{"formula": "ordered Zn0.5Cd0.5Se", "sg": "P-4m2", "xc": "LDA (VWN)", "remark": "doubtful: it includes the strain energy of another functional's geometry", "excess enthalpy over a mechanical mixture of P4/nmm ZnSe and P4/nmm CdSe [meV atom⁻¹]": 58.31}
{"formula": "antifluorite lithium selenide", "case": "(111) facet, 13.7 Å thick film", "xc": "PET-MAD-S 1.6 (machine-learned potential)", "E_surf [J m⁻²]": 0.35}
{"formula": "IrRu2NiGe2", "sg": "P-4m2", "xc": "PBEsol", "calculated bandgap [eV]": 0.00}
{"formula": "gallium arsenide", "case": "Cd replacing Ga, 1/16 substitution", "xc": "PBE", "length of lattice vector a [Å]": 5.788, "mean distance between the dopant and its 4 nearest neighbours [Å]": 2.609, "relative change in volume per atom [%]": 1.068}
{"formula": "LiO6SbSn2", "sg": "R3", "case": "neutral Sn vacancy (site 1 of 2), 30-atom supercell, referenced to the pure elements", "xc": "PET-OMat-S (machine-learned potential)", "energy of formation [eV]": 2.79}
{"formula": "O4PbSn3", "sg": "Pmm2", "case": "two-dimensional structure, 2 monolayers", "xc": "PBE+D3(BJ)", "cleaving energy [J m⁻²]": 0.58}
{"formula": "S4VW", "sg": "P-6m2", "xc": "LDA", "DOS within ~0.4 eV of EF [states/eV per atom]": 0.406, "maximum local spin moment [μB]": 0.000}
{"formula": "hexagonal gadolinium oxide", "sg": "P-3m1", "experiment": "Gd2O3 (phase not stated): formation enthalpy -1816 kJ/mol (from heat of combustion of Gd metal, per Gd atom)", "xc": "PBEsol", "formation energy per atom [eV/atom]": -3.52}
{"formula": "H8La5O8Y3", "sg": "P-4m2", "xc": "LDA", "remark": "doubtful: it includes the strain energy of another functional's geometry", "formation energy per atom [eV/atom]": -2.48}
{"formula": "ordered W0.5Mo0.5Te2", "sg": "Cm", "case": "two-dimensional structure, 1L nanosheet", "xc": "rev-vdW-DF2", "directionally averaged hole effective mass (harmonic mean) [m_0]": 0.553}
{"formula": "YScAlN3", "sg": "P3m1", "xc": "PBEsol", "length of lattice vector a [Å]": 3.180, "c [Å]": 7.704, "density ρ [g cm⁻³]": 4.992, "⟨dNN⟩ [Å]": 2.210, "minimum nearest-neighbour distance [Å]": 2.142}
{"formula": "RuCoNi", "sg": "P3m1", "case": "(11-20) surface, 6.5 Å film", "xc": "PBE", "E_surf [J m⁻²]": 2.36}